## InP, indium–phosphorus divacancy, charge -1, spin 1/2, about C3v symmetry, nucleus: In with 3 P at 2.53 to 2.54 Å, with the most spin, mean of 3 alike
r2SCAN on HSE06 geometries results
remark: this charge is never the stable one
net unpaired spin inside the atomic Voronoi polyhedron: 0.199 electrons

## tetragonal P42/nmc Hf₀.₅Zr₀.₅O₂, clamped to the polar phase's (011) plane at -1% biaxial strain, in its own lowest orientation, one quasi-random Hf16Zr16O64 cell
r2SCAN+rVV10 results
density: 8.357 g/cc
effective polar phonon frequency ω_eff: 154 cm-1

## Al(N(CH₃)₂)2 on the Al/Co-terminated CoAl(110) surface
RPBE//rev-vdW-DF2 results
remark: the same calculation in rev-vdW-DF2 missed its lab check
formation energy relative to Al(s), CH₄(g), NH₃(g) and H₂(g): 3.34 eV

## sapphire (Al₂O₃), Al-site Bi, charge 0, atom: O with 4 Al at 1.87 to 2.05 Å, 3.1 Å from the defect
PBEsol ΔSCF on r2SCAN geometries results
remark: such values missed their lab check
O 1s XPS chemical shift relative to the defect-free host: 0.01 eV

## clean TiN(100) surface, reaction [C5H9O2]* + MoO2Cl2 → Cl* + [C5H9O2]MoO2Cl* at a full inhibitor layer of pivalic acid (bound by tBuCOOH → C5H9O2* + ½ H2; 3.9 per nm²), 1.78 nm² cell, gas at 10 Pa
transition-state theory on rev-vdW-DF2//r2SCAN+rVV10 results
remark: not checked against measurements; from a constrained structure, not a true saddle; its electronic state is in doubt; the reference layer relaxed to a lower form; with estimated vibrations
base-10 logarithm of the reactive sticking coefficient, 400 °C: -30.3

## interstitial H in amorphous In-Ga-Zn oxide (In:Ga:Zn = 2:1:2), 161-atom sample no. 7
r²SCAN results
remark: a learned potential made the glass; not checked against measurements
average energy across every O site relative to the most stable form found, +1 charge state: 0.87 eV
root-mean-square deviation of the site energy from its mean over all O sites, q = +1: 0.39 eV

## low-density amorphous structure of InGaZnO₄ at 4.75 grams per cubic centimetre, Ga atom (bonded to 4 O; 2.92 Å from the defect) at interstitial H (charge -1; as a hydroxyl; nearest metals Zn at 2.5 Å, In at 2.7 Å, In at 2.7 Å, Ga at 2.9 Å and Ga at 3.6 Å)
HSE06 on r2SCAN geometries results
remark: such values missed their lab check; a learned potential made the glass; it may ionize in a larger cell; metals trap two of the electrons, and in HSE06 such forms are almost never as stable as charge +1
⁷¹Ga NMR quadrupolar coupling parameter C_Q: 24.2 MHz

## non-crystalline In-Zn oxide of metal composition In:Zn = 1:1, O atom (neighbours Zn at 2.04 Å (which has 4 O), In at 2.09 Å (4 O), In at 2.21 Å (6 O), In at 2.26 Å (6 O); 3.61 Å from the defect) at an O vacancy (charge +1; the missing O was bonded to 2 In and 1 Zn; nearest metals In at 2.0 Å, Zn at 2.1 Å, In at 2.2 Å, In at 3.1 Å and In at 3.3 Å)
r²SCAN results
remark: a learned potential made the glass; it may ionize in a larger cell; this form is never the stable one in HSE06
s-orbital spin population in the atom's PAW sphere: 0.003 electrons
atomic p spin population (PAW sphere): 0.036 electrons

## CCHC(CHC)CHC* fragmentation step giving CCHCCHC* + CHC* on an Co(0001) slab
RPBE//rev-vdW-DF2 results
energy barrier for the surface reaction from the adsorbed initial state: 1.16 eV

## bare (010) surface of NiSi (space group Pnma, b < a and b < c), Cl atom (bonded to Mo, and to Si of the surface) of intact adsorbed MoO2Cl2, coverage 0.89 per nm²
PBEsol ΔSCF on r2SCAN+rVV10 geometries results
remark: not checked against measurements; the thin slab distorts; the surface is metastable, as it has a lower form
Cl 2p3/2 core-level shift (CLS) from Cl bound to Mo in gas-phase MoO₂Cl₂ after conversion to the vacuum scale by adding the adsorbate-free surface's work function: -2.84 eV

## Ti2SnC MAX phase (P63/mmc)
r2SCAN + Boltzmann transport results
remark: this method missed its lab check
ρ_ph along the a axis at 373 K: 14.7 μΩ·cm
electron-phonon resistivity at 373 K along [001]: 36.7 μΩ·cm
phonon-limited electrical resistivity at 373 K, averaged over directions: 18.4 μΩ·cm

## 4H-SiC (P63mc), Ti on Si's site next to a vacancy of Si, 4H polytype, charge -2, spin 1, on the hexagonal site of Si and the quasi-cubic site of Si, about Cs symmetry, nucleus: Si with 4 C at 1.83 to 1.91 Å, 1.83 Å from the atom with the most spin, mean of 2 alike, the 2nd highest in isotropic coupling's size of 3 such
DD-PBE0 on HSE06 geometries results
remark: the isotropic part lacks core polarization
isotropic hyperfine interaction with the ²⁹Si nucleus: 11.6 MHz
axial component b of the ²⁹Si hyperfine tensor (A∥ = a + 2b): -0.43 MHz

## α-quartz SiO₂(0001) surface with 9.7 geminal OH groups per nm², etch step (*O)2SiF2 + CH3F(g) → (*O)SiF3 + *OCH3 (CH3F breaking the Si-O back bond), 1.44 nm² cell
r2SCAN+rVV10 results
highest occupied level of the slab relative to the vacuum level before reaction: -8.17 eV
slab LUMO energy vs. vacuum before the reaction step: -1.95 eV
change in outward dipole moment per cell from the initial surface to the adsorbed products: -0.10 e Å

## low-k organosilicate glass (SiCOH) with a 1:3 CH3:Si ratio (Si₃₀C₁₀O₅₅H₃₀ supercell), reaction Si-O + HF → Si-F + H-O of one molecule with one Si-O bond, lowest found in a search over such bonds
PBE0-D3(BJ) on r2SCAN+rVV10 geometries results
remark: the same calculation in r2SCAN+rVV10 missed its lab check on reaction energies; the glass is a bond-switching model
reaction energy relative to the gas-phase molecule and the pristine glass (negative = exothermic): -0.91 eV

## interstitial H in a non-crystalline In-Ga-Zn mixed oxide (In:Ga:Zn = 3:2:1 by moles of metal), 174-atom sample no. 4
HISS results
remark: a learned potential made the glass; not checked against measurements
energy below the CB edge at which the formation energies of the most stable +1 site and the most stable -1 site cross (hydride only for charge -1): -0.69 eV
depth of the thermodynamic transition level ε(+1/-1) below the CBM, using the most stable site for each charge: -0.44 eV

## polar o-HfO₂ with 3.12% of the cations replaced by Sr and 1.56% of the O sites left vacant as compensation, stress-free, one quasi-random Hf31SrO63 cell
GGA-PBEsol results
remark: not checked against measurements
⟨ε_∞⟩: 5.08

## rutile TiO₂, Ti-site Ga, charge 0, spin 1/2, about C1 symmetry, nucleus: Ga with 6 O at 1.93 to 2.04 Å, part of the defect, 2.04 Å from the atom with the most spin
DD-PBE0 on HSE06 geometries results
remark: the isotropic part lacks core polarization
Fermi contact term for ⁶⁹Ga: -54.5 MHz
axial hyperfine coupling constant b of ⁶⁹Ga (with A∥ = a + 2b): -0.63 MHz

## aqueous conversion of [Ta(NH2O)(OH)4(H2O)] (distorted pentagonal bipyramidal, singlet, ligand bound by 1 O on N and 1 amine N) to [Ta(NH2OH)(OH)5] (octahedral, singlet, ligand bound by 1 amine N, protonated at O on N), balanced by liquid water; ligand, in any protonation state: hydroxylamine
LC-ωPBE-D3(BJ)/SMD//B3LYP-D4 with no outer waters results
remark: not checked against measurements
standard free energy change ΔG° at 25 °C: 12.9 kJ mol⁻¹

## oxygen interstitial defect in a-Ga-Zn-O, Ga/Zn = 1/5, at a site where it rests at charge 0 as a peroxide ion, with O bonded to Zn at 1.97 Å, Zn at 2.26 Å, Zn at 2.31 Å, Zn at 2.35 Å, and O bonded to Zn at 2.01 Å, Zn at 2.16 Å
HSE results
remark: a learned potential made the glass; not checked against measurements, and a related check on crystals missed; one site in one model
trap level E_t − E_v (0/2-): 1.51 eV

## *CH₂CH₂CH₂C → *CHCH₂CH₂C + *H over Ir(111)
harmonic transition-state theory on rev-vdW-DF2 results
remark: this method missed its lab check on barriers
log10 of the forward rate coefficient in s⁻¹ at 200 °C: 8.9
log10 of the forward rate coefficient in s⁻¹ at 300 °C: 9.6
log10 of the forward rate coefficient in s⁻¹ at 400 °C: 10.1
log10 of the reverse rate constant in s⁻¹ at 300 °C, per site at unit coverages: 8.8

## interfacial C at coincident Ru(0001)/low-quartz SiO₂(0001) (O-terminated), one solute atom per 0.82 nm², matched at 13:4 surface cells, rotated by 13.9°, SiO2 strained by -0.9% and -0.9%
GGA-PBEsol results
remark: the same calculation in r2SCAN missed its lab check; an idealized interface, with no sites tried inside the SiO2; the fracture surfaces are metastable; the bare oxygen-rich face may have a lower form
Rice-Wang change in work of separation per solute atom, solute on the Ru fracture surface (negative if embrittling): -0.48 eV

## SiN:H (Si-rich, amorphous, H content 13 at.%, model Si₅₂N₅₆H₁₆), reaction Si-N + H2 → Si-H + H-N of one molecule with one Si-N bond, at one 1.75 Å bond picked as typical, with the attacked Si bonded to 4 N, and the leaving N to 3 Si at angles of 125° and 127° to the bond
r2SCAN+rVV10 results
remark: not checked against measurements; the glass is a bond-switching model
reactant complex energy with respect to the isolated molecule and the empty glass: -0.15 eV

## reaction CH* → C* + H* on Si-terminated TiSi(210) (axes b < c < a)
optB88-vdW//rev-vdW-DF2 results
remark: not checked against measurements; the surface itself rearranges
ΔE_rxn (species adsorbed separately): 0.70 eV

## [TiO(C₄H₆O₆)(H₂O)₄]2+ in water, distorted octahedral, singlet, ligand bound by 1 carboxyl O, protonated at alcohol O ×2 and carboxyl O ×2; ligand, in any protonation state: L-tartrate
ωB97M-V/SMD//B3LYP-D4 with no outer waters results
E_HOMO: -10.805 eV
E_LUMO (possibly a diffuse state): -0.037 eV
implicit-solvent free energy of solvation: -944.0 kJ mol⁻¹
dipole moment in the center-of-mass frame: 10.29 D